Simulation summary

Y$_3$Zn$_7$Ga$_4$ [C2/m] / r2SCAN / nearest neighbours (Zn–Ga) 2.50 Å / nearest neighbours (Y–Ga) 3.04 Å